DFT results

KAgBr₆ [P1̄]; r²SCAN+rVV10; average net Bader charge per K atom 0.86 e; average net Bader charge per Ag atom 0.48 e; average net Bader charge per Br atom -0.22 e
ZrPt₅As [P4/mmm]; r2SCAN; average net Bader charge per Zr atom 2.00 e; average net Bader charge per Pt atom -0.47 e; average net Bader charge per As atom 0.35 e
Pd3Pt4Au2 [P3m1]; r2SCAN; average net Bader charge per Pd atom 0.09 e; average net Bader charge per Pt atom -0.07 e; average net Bader charge per Au atom 0.01 e
TaNb2B6 [P6/mmm]; r2SCAN; average net Bader charge per Ta atom 1.56 e; average net Bader charge per Nb atom 1.40 e; average net Bader charge per B atom -0.73 e
Pt₅Cu₇ [C222]; r2SCAN; average net Bader charge per Pt atom -0.40 e; average net Bader charge per Cu atom 0.29 e
ScNb₃Sn₂C₂ [P3m1]; r2SCAN; average net Bader charge per Sc atom 1.56 e; average net Bader charge per Nb atom 1.29 e; average net Bader charge per Sn atom -0.76 e; average net Bader charge per C atom -1.95 e
V₃IrPt₂ [P4/mmm]; r2SCAN; average net Bader charge per V atom 1.14 e; average net Bader charge per Ir atom -1.21 e; average net Bader charge per Pt atom -1.11 e
FrSr₂Nb₃O₁₀ [P4/mmm]; r2SCAN; average net Bader charge per Fr atom 0.91 e; average net Bader charge per Sr atom 1.64 e; average net Bader charge per Nb atom 2.84 e; average net Bader charge per O atom -1.27 e
BaRhBN [P4/nmm]; r2SCAN; average net Bader charge per Ba atom 1.40 e; average net Bader charge per Rh atom -0.34 e; average net Bader charge per B atom 0.94 e; average net Bader charge per N atom -2.01 e
MnRh3S4 [P-43m]; r2SCAN; average net Bader charge per Mn atom 0.89 e; average net Bader charge per Rh atom 0.30 e; average net Bader charge per S atom -0.45 e
Sr₂CaO₃ [Fddd]; r2SCAN; average net Bader charge per Sr atom 1.52 e; average net Bader charge per Ca atom 1.54 e; average net Bader charge per O atom -1.53 e
NbSi [Cmcm]; r2SCAN; average net Bader charge per Nb atom 0.93 e; average net Bader charge per Si atom -0.93 e
NbVMn₄ [F4̄3m]; r2SCAN; average net Bader charge per Nb atom 0.72 e; average net Bader charge per V atom 0.77 e; average net Bader charge per Mn atom -0.37 e
TeSe₄ [Cc]; r²SCAN+rVV10; average net Bader charge per Te atom 0.70 e; average net Bader charge per Se atom -0.17 e
SrCa4Rh [Immm]; r2SCAN; average net Bader charge per Sr atom 0.67 e; average net Bader charge per Ca atom 0.69 e; average net Bader charge per Rh atom -3.43 e
Ba₈Ga₂Sn [C2/m]; r2SCAN; average net Bader charge per Ba atom 0.85 e; average net Bader charge per Ga atom -2.22 e; average net Bader charge per Sn atom -2.37 e
Cs2KGdF6 [I4/m]; r2SCAN; average net Bader charge per Cs atom 0.92 e; average net Bader charge per K atom 0.89 e; average net Bader charge per Gd atom 2.29 e; average net Bader charge per F atom -0.84 e
Th₆PdSb₂ [P6̄2m]; r²SCAN+rVV10; average net Bader charge per Th atom 0.83 e; average net Bader charge per Pd atom -1.81 e; average net Bader charge per Sb atom -1.60 e
YBi₂InO₆ [P2₁/c]; r2SCAN; average net Bader charge per Y atom 2.23 e; average net Bader charge per Bi atom 1.87 e; average net Bader charge per In atom 1.96 e; average net Bader charge per O atom -1.32 e
Y₃Cu [P4/mmm]; r2SCAN; average net Bader charge per Y atom 0.61 e; average net Bader charge per Cu atom -1.84 e
K₅PaF₉ [Cmc2₁]; r2SCAN; average net Bader charge per K atom 0.89 e; average net Bader charge per Pa atom 2.91 e; average net Bader charge per F atom -0.82 e
Ca4HfTa3N8 [R-3m]; r2SCAN; average net Bader charge per Ca atom 1.38 e; average net Bader charge per Hf atom 2.28 e; average net Bader charge per Ta atom 2.34 e; average net Bader charge per N atom -1.85 e
ZrCuAu₂Zn₂ [P3̄m1]; r2SCAN; average net Bader charge per Zr atom 1.76 e; average net Bader charge per Cu atom -0.03 e; average net Bader charge per Au atom -1.21 e; average net Bader charge per Zn atom 0.34 e
VPdPt2 [I4/mmm]; r2SCAN; average net Bader charge per V atom 1.39 e; average net Bader charge per Pd atom -0.21 e; average net Bader charge per Pt atom -0.59 e